Computed values

chalcopyrite MgSnAs2 in I-42d, (110) surface, 10.8 Å film by DFT-r2SCAN -> IP 5.41 eV
ordered CdS$_{0.8}$Se$_{0.2}$(11-20) surface in R3m, No. 160, slab thickness = 8.5 Å by DFT-PBE -> IP 5.95 eV
InBP$_2$(11-20) surface in R3m, No. 160, slab thickness = 3.6 Å by DFT-PBEsol -> IP 5.40 eV
KNa$_2$SbS$_4$(001) surface in I-42m, No. 121, slab thickness = 3.9 Å by HSE06@PBE -> IP 7.00 eV
chalcopyrite AgAlSe$_2$(110) surface in I-42d, No. 122, slab thickness = 10.7 Å by DFT-PBE -> IP 5.77 eV
Sc$_2$GaN$_3$(10-10) surface in P-3m1, No. 164, slab thickness = 5.5 Å by DFT-PBE -> IP 5.32 eV
rhombohedral Bi2Te3 in R-3m, sheet, 1 layer by PBE+D3(BJ) -> IP 5.37 eV [measured: Bi2Te3 (R-3m): ionisation energy = 5.3 eV (photoemission threshold)]
ordered GaSe$_{0.5}$S$_{0.5}$, neutral S monovacancy (VS) in a sheet, cell size N$_{atoms}$ = 36 by rev-vdW-DF2 (remark: doubtful) -> IP 5.82 eV